{"formula": "VNbN2", "sg": "P-6m2", "case": "+3% (11-20) biaxial strain, out-of-plane dimension fixed", "xc": "PBE", "electronic DOS g(E_F) [states/eV per atom]": 0.315, "average band velocity magnitude at E_F [10⁵ m/s]": 2.826, "strain energy per atom [meV/atom]": 38.36, "mean in-plane stress σ_∥ (positive = tensile) [GPa]": 19.89}